{"formula": "dissociation of adsorbed HCOOH into adsorbed COOH and H on Mo(321) with 2.4 preadsorbed Cp ligands per nm²", "case": "1.67 nm² of surface per periodic cell", "xc": "optB88-vdW//rev-vdW-DF2", "remark": "the same calculation in rev-vdW-DF2 missed its lab check on clean surfaces' barriers; the layer has a lower arrangement that the search missed; the barrier may be far too high, as the path may not begin at the reactant's lowest pose; any barrier to entering the layer is left out", "energy of the activated complex relative to the reactant in the gas phase [eV]": -0.95}
{"formula": "the reaction Ru(CH2CHCHCH2)(PhEt)* → Ru(CH2CHCHCH)(PhEt)* + H* on Ru(0001) precovered with 10.1 H per nm²", "case": "1.59 nm² cell, PhEt: ethylbenzene", "xc": "RPBE//rev-vdW-DF2", "remark": "the search may have missed a lower arrangement of the layer", "energy of the activated complex relative to the reactant in the gas phase [eV]": 0.86, "transition-state energy relative to that on the clean surface, both referenced to the gas phase [eV]": 1.01}
{"formula": "Rh(CH2CHCH2)3(ads) → Rh(CH2CHCH2)2(ads) + CH2CHCH2(ads) on Rh(100)", "xc": "rev-vdW-DF2", "remark": "this method missed its lab check; the path may not begin at the reactant's pose; it probably has a faster way to split; the saddle is mainly another motion than the bond's breaking; the top lies below the separated reactants or products", "energy of the activated complex relative to the reactant in the gas phase [eV]": -4.27}